[PBEsol] Mo in Im-3m, Au on Mo's site at the 1/2⟨111⟩ 71° mixed dislocation, Burgers vector 1/2⟨111⟩, line along ⟨111⟩, glide plane (110), one defect per 8.1 Å of line: nearest-neighbor distance of Au in the bulk = 2.77 angstrom, Löwdin charge of Au in the bulk = 0.58 e
[PBEsol] Ir in Fm-3m, no. 225, substitutional Au on the Ir site at the 1/2⟨110⟩ 60° dislocation, Burgers vector b = 1/2⟨110⟩, ξ = ⟨110⟩, glide on (111), linear defect density of 1 per 8.1 Å: dNN(Au) at the dislocation core = 2.67 angstrom, net charge of Au at the dislocation core from Löwdin population analysis = 0.48 e, core-centre distance of the minimum-energy site = 4.2 angstrom, ΔV/V (Voronoi) of its most favorable site in the clean core = 8.2 %
[PBEsol] Cu in Fm-3m, no. 225, substitutional Au on the Cu site at the 1/2⟨110⟩ 60° dislocation, Burgers vector b = 1/2⟨110⟩, ξ = ⟨110⟩, glide on (111), linear defect density of 1 per 7.6 Å: nearest-neighbor distance of Au in the bulk = 2.57 angstrom, Löwdin charge of Au in the bulk = 0.14 e